## In4AlP5 in Imm2, #44
PBEsol results
bulk modulus B: 70 GPa

## ZnInAlO4 in Imma, #74
PBEsol results
bulk modulus B: 167 GPa

## Sr2Sn in Fm-3m, #225
PBEsol results
bulk modulus B: 27 GPa

## In4BiSb3S12 in Pm
PBEsol results
bulk modulus B: 36 GPa